| Compound | Space group | Theory | Calculated optical bandgap mismatch relative to a target of 3.1 eV [eV] |
|---|---|---|---|
| RbMgP | P4/nmm | derived from G0W0 with the Bethe-Salpeter equation (from r2SCAN) | 0.46 |
| CsPH2 | P21 | derived from G0W0 with the Bethe-Salpeter equation (from r2SCAN) | 0.29 |
| Rb5NaSe3 | Amm2 | derived from G0W0 with the Wannier-Mott model (from r2SCAN) | 0.27 |
| RbNa2BP2 | I4/mmm | derived from G0W0 with the Bethe-Salpeter equation (from r2SCAN) | 0.34 |